Computed values

formula	case	method	remark	energy of the transition state less that on the clean surface, both relative to the gas [eV]
reaction HCOOH* → HCO* + OH* on Rh(111) precovered with 1.3 hfac per nm²	1.57 nm² cell, hfac: hexafluoroacetylacetonate	optB88-vdW//rev-vdW-DF2	the same calculation in rev-vdW-DF2 missed its lab check on clean surfaces' barriers; the barrier may be too high, as the path starts above the reactants' lowest state; the clean surface's value is doubtful; the clean surface's cell may differ in width	-0.11
reaction Ru(hfac)2(CO)2* → Ru(hfac)(CO)2* + hfac* on Ru(0001) precovered with 23.9 B per nm²	1.59 nm² cell, hfac: hexafluoroacetylacetonate	rev-vdW-DF2	this method missed its lab check on clean surfaces' barriers; the surface itself rearranges; the search may have missed a lower arrangement of the layer; the clean surface was searched harder than the layer; only an estimate, as no saddle converged; the clean surface's value is doubtful; it binds differently on the clean surface	2.17
reaction MoCp2Cl2* → Mo(cyclo[CCHCHCHCH])CpCl2* + H* on Mo(110) precovered with 6.8 Cl per nm²	supercell area of 1.75 nm²	optB88-vdW//rev-vdW-DF2	the same calculation in rev-vdW-DF2 missed its lab check on clean surfaces' barriers; it binds differently on the clean surface	1.46